formula, space group, method, result, observed
ZnPd₉Ti₂, P4/mmm, r²SCAN, imaginary dielectric function ε2 (interband only) at 3 eV 24; imaginary dielectric function ε2 (interband only) at 5 eV 6.0, -
IrNbSr, P4/nmm, r²SCAN, EFG Vzz (Sr) -1.72 ×10²¹ V/m²; asymmetry parameter of the electric field gradient at Sr 0.00; absolute value of eQV_zz/h at the strontium nucleus 12.6 MHz; highest NQR transition frequency for Sr 2.11 MHz; EFG Vzz (Nb) 7.92 ×10²¹ V/m²; asymmetry parameter of the electric field gradient at Nb 0.00, -
Ca2CrTaO6, P21/m, r²SCAN+U, average volume per atom 11.5 Å^3/atom, -
Al₂Pt₉V, P4/mmm, r²SCAN, Bader volume averaged over V sites 9.0 Å³; Bader volume averaged over Pt sites 17.5 Å³; Bader volume averaged over Al sites 5.3 Å³, -
EuPS₃, P2₁/c, r²SCAN, electron density-of-states effective mass 1.1 mₑ; Nc at 300 K 2.7e+19 cm^-3; energy distance to the next-lowest conduction band with the same spin orientation 0.08 eV; ΔE from CBM to opposite-spin CBM 0.11 eV; hole DOS mass mdh 44 mₑ; hole effective density of states (Nv) at 300 K 7.3e+21 cm^-3, -
SrSHI, P6₃mc, r²SCAN+rVV10, computed electronic band gap 4.22 eV, -
Pt₄RhSc₅, P4/mmm, r²SCAN, N(EF) including spin-orbit coupling 0.50 per eV per atom; cohesive energy per atom with spin-orbit coupling (SOC) 5.82 eV atom⁻¹, -
Sn₂Ga₂Mg₅, Cmce, r²SCAN, L* (CIELAB colour) 90; a* value 0.00; CIE 1976 b* coordinate 2; C* value in CIELAB color space 2, -
NbPdCa₂O₆, P2₁/m, r²SCAN shifted to the HSE06 gap, principal refractive index at 589 nm (axis inclined 45° to c) 2.92; refractive index n along [010] at λ = 589 nm 3.02; n(589 nm) at 42° from the a axis 4.98, -
Au₂AgPd, Fm-3m, r²SCAN, occupation n_4d per Pd atom 9.5; mean energy of the filled palladium 4d states measured from the Fermi level -2.21 eV; occupation n_4d per Ag atom 9.8; mean energy of the filled silver 4d states measured from the Fermi level -4.52 eV; occupation n_5d per Au atom 9.8; mean energy of the filled gold 5d states measured from the Fermi level -4.05 eV, -
HfCu₂Te₂Se, C2/m, r²SCAN, computed minimum vertical gap between the valence and conduction bands 0.35 eV; computed Eg^SOC 0.12 eV, -
CsCl-type TcV, -, r²SCAN, average V Bader charge 0.98 e; average Tc Bader charge -0.98 e, -
CHN₅O₃, Cc, r²SCAN+rVV10, effective mass of electrons at an angle of 17° to the crystallographic a axis 11 mₑ; me* along b 12 mₑ; electron m* at 17° relative to the a–b plane normal 27 mₑ, -
SnScCuSe₃, P2₁/m, r²SCAN, absolute value of eQV_zz/h at the scandium nucleus 5.26 MHz; highest NQR transition frequency for Sc 1.02 MHz; EFG Vzz (Sn) -4.65 ×10²¹ V/m²; asymmetry parameter of the electric field gradient at Sn 0.46, -
AgSb, Cmcm, r²SCAN+rVV10, Bader volume averaged over Ag sites 18.4 Å³; Bader volume averaged over Sb sites 26.4 Å³, -
FrRb2Ag3P2, R-3m, r²SCAN + spin-orbit coupling, energy separation of the spin-split valence bands 0.00 meV; spin-splitting parameter α of the valence band 0.00 eV Å; energy separation of the spin-split conduction bands 0.00 meV; k-linear conduction-band spin-splitting coefficient 0.00 eV Å, -
IrMoVTi, F-43m, r²SCAN, Bader volume averaged over Ti sites 8.9 Å³; Bader volume averaged over V sites 9.8 Å³; Bader volume averaged over Mo sites 16.8 Å³; Bader volume averaged over Ir sites 22.1 Å³, -
RhSr₄Sb, C2/c, r²SCAN, ρ 4.38 g/cm³, -
PdBi₂F₈, C2/m, r²SCAN+rVV10 shifted to the HSE06 gap, principal refractive index at 589 nm (axis inclined 38° to c) 1.79; n(589 nm) at 25° from the a axis 1.87; refractive index n along [010] at λ = 589 nm 1.95, -
Zn₂Ir₂Ba, I4/mmm, r²SCAN, wavelength of the dip in R(λ) 460 nm; reflectance at the dip 52 %, -
Al₃VTi₆, P2₁/m, r²SCAN, N_3d(EF) of Ti in states/(eV·Ti atom) 0.88; N_3d(EF) of V in states/(eV·V atom) 0.50; N_3p(EF) of Al in states/(eV·Al atom) 0.20, -
Rb₂SeO₄, Pnma, r²SCAN, energy above the convex hull 0.0 meV/atom; cohesive energy Ec 3.75 eV atom⁻¹; ρ 3.93 g/cm³, density = 3.9 g/cm³ (rhombic)
KCs₄Br₅, I4/mmm, r²SCAN+rVV10, electron effective mass 0.39 mₑ, -
full-Heusler TiFe₂Ge, -, r²SCAN, occupation n_4p per Ge atom 3.2; occupied Ge 4p band center relative to the valence band maximum -4.67 eV, -